Simulation summary

Mn3Ru6Sn2Sb (space group #164); DFT-r2SCAN; V/N: 14.9 A^3/atom
K7Sc2In7O16 (space group #160); DFT-r2SCAN; V/N: 14.6 A^3/atom
Zr5Ge3Te (space group #14); DFT-r2SCAN; V/N: 20.3 A^3/atom
LiZn3InS5 (space group #1); r2SCAN+rVV10; V/N: 20.5 A^3/atom